{"formula": "YScGe", "sg": "I4/mmm", "xc": "PBE", "lowest Γ-point phonon frequency excluding acoustic modes (imaginary reported as negative) [1/cm]": 94.64}
{"formula": "Ru3Co4Ni", "sg": "Amm2, #38", "xc": "SevenNet-l3i5 (machine-learned potential)", "lowest Γ-point phonon frequency excluding acoustic modes (imaginary reported as negative) [1/cm]": 33.76}
{"formula": "HfTiVN3", "sg": "P-3m1, #164", "xc": "PET-OMAD-S (machine-learned potential)", "lowest Γ-point phonon frequency excluding acoustic modes (imaginary reported as negative) [1/cm]": 89.76}
{"formula": "MgZn3O4", "sg": "P3m1, #156", "case": "(0001)-plane biaxial strain: -1%", "xc": "PBEsol", "lowest Γ-point phonon frequency excluding acoustic modes (imaginary reported as negative) [1/cm]": 75.51}
{"formula": "Li2VCo3O8", "sg": "R3m", "xc": "PET-OMat-S (machine-learned potential)", "lowest Γ-point phonon frequency excluding acoustic modes (imaginary reported as negative) [1/cm]": 191.4}
{"formula": "SrCu4CTe", "sg": "R3m, #160", "xc": "PET-MAD-S 1.6 (machine-learned potential)", "lowest Γ-point phonon frequency excluding acoustic modes (imaginary reported as negative) [1/cm]": -165.9}
{"formula": "GaP", "sg": "R-3m", "case": "+2.4% biaxial strain in the (0001) plane", "xc": "PBEsol", "lowest Γ-point phonon frequency excluding acoustic modes (imaginary reported as negative) [1/cm]": 70.64}
{"formula": "L12 Pt3Ga", "xc": "PBEsol", "lowest Γ-point phonon frequency excluding acoustic modes (imaginary reported as negative) [1/cm]": 94.49}